{"formula": "Hg1 La3 O1", "sg": "Imma, No. 74", "xc": "Eliashberg theory (on r2SCAN's linear response, with PBEsol's spin-orbit correction)", "linear specific heat coefficient γel (r2SCAN, incl. any SOC correction) [mJ/(mol K²)]": 8.56, "anisotropic Eliashberg Tc (r2SCAN, with any spin-orbit correction) [K]": 0.5, "electron-phonon mass enhancement parameter λ": 0.47, "Tc (isotropic Migdal–Eliashberg) [K]": 0.5, "intrinsic London penetration depth [nm]": 88, "r2SCAN superconducting coherence length in the clean limit, including any spin-orbit correction [nm]": 789}
{"formula": "cubic rubidium nickel fluoride", "xc": "r2SCAN+U", "net magnetic moment μ [μB per atom]": 0.0, "observed": "RbNiF3 (6H hexagonal perovskite, P63/mmc): saturation moment per atom = 0.152 μB (4.2 K)"}
{"formula": "Ni15 O24 Ti4", "sg": "P-3m1, No. 164", "case": "temperature: 300, grain: 1", "xc": "r2SCAN+U", "4-phonon to total scattering rate ratio τ_4ph⁻¹/τ_tot⁻¹ for heat-carrying modes (phonon BTE, r2SCAN+U, 300 K) [%]": 3.1, "phonon mean free path at 50% cumulative lattice thermal conductivity at room temperature (BTE, r2SCAN+U) [nm]": 136.9}
{"formula": "Cu1 Ga1 O3 S1 Sr2", "sg": "P4/nmm, No. 129", "xc": "DFT-r2SCAN", "volume [A^3/atom]": 15}
{"formula": "C1 Hf1 In1 Nb1", "sg": "P63mc, No. 186", "xc": "DFT-r2SCAN", "ρ_calc [g cm⁻³]": 9.98, "E_hull (compound itself excluded from the hull) [meV per atom]": 2, "electronic DOS g(EF) [per eV per atom]": 0.28}
{"formula": "CrB-type ZrAl", "sg": "Cmcm, No. 63", "case": "(130) face", "xc": "r2SCAN+rVV10", "surface formation energy [J m-2]": 2.1}
{"formula": "Cu1 Ga5 Ti4", "sg": "P4/m, No. 83", "xc": "DFT-r2SCAN", "net magnetic moment μ [μB per atom]": 0.0}
{"formula": "Ag1 Cu1 Ge1 Hg1 Te4", "sg": "I-4, No. 82", "xc": "DFT-r2SCAN", "ΔHf [eV/atom]": -0.1}
{"formula": "Ca5 O6 V1", "sg": "C2/m, No. 12", "case": "temperature: 300", "xc": "DFT-HSE06", "remark": "without scattering by spins", "κL along the highest-κL direction (BTE, HSE06, 300 K) [W/m·K]": 17.81, "mean lattice contribution to the thermal conductivity at room temperature with all elements monoisotopic (Boltzmann equation, HSE06) [W/m·K]": 14.96, "lattice thermal conductivity κa at room temperature (Boltzmann transport, HSE06 hybrid functional) [W/m·K]": 13.19, "b-axis lattice thermal conductivity at room temperature (HSE06, phonon BTE) [W/m·K]": 17.81, "HSE06 κph(300 K) along the crystallographic c axis from the Peierls–Boltzmann equation [W/m·K]": 13.22}
{"formula": "CaFe2O4-type strontium scandate", "xc": "DFT-r2SCAN", "bulk elastic modulus [GPa]": 155}
{"formula": "Cu2CdSnTeS3", "sg": "Cm", "xc": "DFT-HSE06", "calculated band gap Eg [eV]": 0.8}
{"formula": "Zr3SnO", "sg": "Cmcm", "xc": "DFT-r2SCAN", "ρ_calc [g cm⁻³]": 7.44, "E_hull (compound itself excluded from the hull) [meV per atom]": 97, "cohesive energy per atom [eV/atom]": 6.03, "electronic DOS g(EF) [per eV per atom]": 0.57}
{"formula": "Bi2 Ga1 In1", "sg": "P-4m2, No. 115", "xc": "r2SCAN+rVV10", "intermediate-to-maximum principal plasma frequency ratio": 1, "α_sol (flat surface) [%]": 35, "daylight transmittance at a film thickness of 10 nm [%]": 12, "negative of the ratio of the real to the imaginary part of the permittivity at 633 nm": 0.23, "reflectance at 633 nm [%]": 70, "variation of reflectance R with polarisation at 633 nm [points]": 2}
{"formula": "Ag2 Ge1 Mg1 S4", "sg": "Pc, No. 7", "case": "(011) face", "xc": "DFT-r2SCAN", "surface formation energy [J m-2]": 0.3}
{"formula": "Co3 Te8", "sg": "R-3, No. 148", "xc": "DFT-r2SCAN", "shear modulus μ [GPa]": 44, "elastic modulus [GPa]": 104}
{"formula": "Sb2 Se2 Te1", "sg": "R3m, No. 160", "xc": "r2SCAN's bands fitted to HSE06's (with spin-orbit coupling)", "input bandgap (HSE06+SOC) [eV]": 0.32}
{"formula": "Pb8Ti8O23", "sg": "Pm", "xc": "DFT-r2SCAN", "shear modulus μ [GPa]": 38, "elastic modulus [GPa]": 94}
{"formula": "Ba1 P2 Sr1 Zn1", "sg": "Cmc21, No. 36", "xc": "TASK", "calculated difference between the minimum direct gap and the fundamental gap with the TASK functional [eV]": 0.26}
{"formula": "Na2Ga2GeS6", "sg": "Fdd2", "xc": "DFT-r2SCAN", "static k value": 8}
{"formula": "CuGaTeS", "sg": "Cc", "xc": "DFT-r2SCAN", "lattice thermal conductivity κa at room temperature from r2SCAN BTE calculations [W/m·K]": 7.96, "lattice thermal cond. κ_latt ∥ b (T = 300 K, r2SCAN, Boltzmann eq.) [W/m·K]": 6.98, "c-axis phonon thermal conductivity κph at room temperature (Boltzmann transport equation, r²SCAN meta-GGA) [W/m·K]": 8.59, "mean free path above which phonons carry half of the heat at room temperature (Boltzmann transport, r²SCAN) [nm]": 147.3, "direction-averaged phonon thermal conductivity of the isotopically pure crystal at room temperature from the Boltzmann transport equation with r2SCAN [W/m·K]": 8.05, "proportion of heat-carrying phonon scattering due to four-phonon interactions in an r2SCAN BTE calculation at room temperature [%]": 12.1}
{"formula": "BiMgO3", "sg": "R3", "xc": "AMSET without the carriers' screening of phonons (r2SCAN's bands fitted to HSE06's, with spin-orbit coupling)", "ratio of POP to total scattering rate for electrons in the pristine crystal at T = 900 K [%]": 98, "ratio of the maximum n-type power factor along the best axis to the worst-axis power factor at the same carrier concentration (AMSET, 900 K)": 2.3, "(S²σ)_max along the best-performing axis (n-type, T = 900 K, AMSET) [μW/(cm K²)]": 3.1, "σ (AMSET, ne = 10¹⁹ cm⁻³, T = 900 K) [S/cm]": 3, "AMSET carrier mobility at an n-type doping level of 10¹⁹ cm⁻³ and T = 900 K [cm² V⁻¹ s⁻¹]": 2}
{"formula": "Ba6 In2 O1", "sg": "P21/c, No. 14", "xc": "DFT-r2SCAN", "ρ_calc [g cm⁻³]": 4.90, "E_hull (compound itself excluded from the hull) [meV per atom]": 23, "cohesive energy per atom [eV/atom]": 3.11, "electronic DOS g(EF) [per eV per atom]": 0.78}
{"formula": "Bi2 O2 Sr5", "sg": "P4/mmm, No. 123", "xc": "DFT-HSE06", "net magnetic moment μ [μB per atom]": 0.0}
{"formula": "Mg4 S1 Se3", "sg": "R3m, No. 160", "case": "(11-20) face", "xc": "DFT-r2SCAN", "ionization potential [eV]": 6.4}
{"formula": "SrRhP", "sg": "P213", "xc": "DFT-r2SCAN", "net magnetic moment μ [μB per atom]": 0.0}
{"formula": "Na3LiGa4Si8O24", "sg": "P2", "xc": "DFT-r2SCAN", "calculated EP at the smallest direct gap [eV]": 1.53}
{"formula": "Hg1 Na2 S4 Sn1", "sg": "I-4, No. 82", "xc": "DFT-HSE06", "calculated band gap Eg [eV]": 2.6}
{"formula": "olivine-type Mg2SiS4", "xc": "DFT-r2SCAN", "largest principal value of the r2SCAN BTE lattice thermal conductivity tensor at room temperature [W/m·K]": 6.55, "lattice thermal conductivity enhancement on isotopic purification at room temperature (r2SCAN) [%]": 1.87}
{"formula": "Ba2CrO5", "sg": "C2/m", "xc": "r2SCAN0", "high-frequency dielectric constant": 3.22, "lowest zone-center optical phonon frequency [cm^-1]": 48, "maximum phonon frequency ω_max at Γ (with NAC) [cm^-1]": 1034}
{"formula": "Hg2 O4 Si1", "sg": "Pnma, No. 62", "case": "gap: HSE06, wavelength: 589, thickness: 500", "xc": "r2SCAN with independent particles and HSE06's gap", "variation of the optical absorption onset with polarisation [eV]": 0.19, "abs. coeff. (589 nm) [per μm]": 0.00, "photovoltaic efficiency limit for an absorber thickness of 500 nm [%]": 8.2, "IPA optical dielectric constant": 3.72}
{"formula": "AsTeSe3", "sg": "P21/m", "xc": "r2SCAN+rVV10", "volume [A^3/atom]": 26}
{"formula": "Co1 Er2 Ge2", "sg": "C2/m, No. 12", "xc": "DFT-r2SCAN", "shear modulus μ [GPa]": 62, "elastic modulus [GPa]": 153}